1. Ti5Nb2Au (space group I4/mmm): DFT (r2SCAN) Ti–Au nearest-neighbor distance 2.81 Å, Ti–Nb nearest-neighbor distance 2.81 Å, nearest-neighbour spacing d(Ti–Ti) 2.81 Å
2. monoclinic TiCe$_{2}$Ca$_{3}$P$_{6}$ (space group C2/m): DFT (r2SCAN) Ti–P nearest-neighbor distance 2.62 Å, Ce–P nearest-neighbor distance 2.81 Å, Ca–P nearest-neighbor distance 2.89 Å
3. monoclinic NiHf$_{2}$ (space group C2/m): DFT (r2SCAN) nearest-neighbour spacing d(Ni–Ni) 2.54 Å, Hf–Ni nearest-neighbor distance 2.57 Å
4. monoclinic ordered K$_{0.4}$Na$_{0.6}$At (space group C2/m): r2SCAN+rVV10 Na–At nearest-neighbor distance 3.13 Å, K–At nearest-neighbor distance 3.63 Å
5. RbInPu2Br8 (space group P2/m): r2SCAN+rVV10 Pu–Br nearest-neighbor distance 2.81 Å, In–Br nearest-neighbor distance 3.21 Å, Rb–Br nearest-neighbor distance 3.32 Å
6. Y4RhCl5 (space group C2/m): r2SCAN+rVV10 Y–Rh nearest-neighbor distance 2.66 Å, Y–Cl nearest-neighbor distance 2.74 Å
7. monoclinic KTaAs$_{2}$O$_{8}$ (space group C2/m): DFT (r2SCAN) As–O nearest-neighbor distance 1.62 Å, Ta–O nearest-neighbor distance 1.94 Å, K–O nearest-neighbor distance 2.84 Å
8. ZnHfF6 (space group R-3): DFT (r2SCAN) Hf–F nearest-neighbor distance 2.00 Å, Zn–F nearest-neighbor distance 2.02 Å